| formula | system | method | remark | Bader atomic charge q(O) in the electronic ground state [e] | final-state Bader charge of O, including the core-hole charge [e] |
|---|---|---|---|---|---|
| hydroxylated monoclinic HfO2(-111) surface (2.3 terminal OH/nm², 2.3 bridging OH/nm²) | surface O atom (bonded to 3 Hf, and to Ga of the adsorbate; 1.7 Å below the adsorbate-free surface's top heavy atom) beside the adsorbed product of the step O-H* + O-Ga(OH)2* → (O)2Ga(OH)* + H2O (earlier: GaMe3 binds at O-H and loses Me as CH4, then H2O replaces the grafted group's Me with OH, releasing CH4 (twice)), adsorbate coverage of 0.76 per nm² | r2SCAN on r2SCAN+rVV10 geometries | the product may have lower forms | -1.35 | -0.83 |